Relaxed structures from a DFT study of an ordered alloy with Sb on 1 of 4 As sites in GaAs (F-43m); neutral Ga4As3Sb cell of symmetry P-43m, in shear on (111) along [11-2]

They can include metastable forms, forms that only their symmetry keeps from distorting, and reference structures, such as a clean host or a free molecule. Many lattices were held, and may come from another functional.

The crystal with its guest (Ga4As3Sb), relaxed in r2SCAN with the lattice free:
{"group": "P-43m", "cell": {"a": 5.79}, "sites": [["As", "3c", 0, 0.5, 0.5], ["Ga", "4e", 0.2583, 0.2583, 0.7417], ["Sb", "1a", 0, 0, 0]]}
